DFT results

We ran LAK on Pb<sub>5</sub>GeO<sub>8</sub> (P-1, no. 2) (remark: doubtful) and found that its mean electron mass is 1.36 m_e.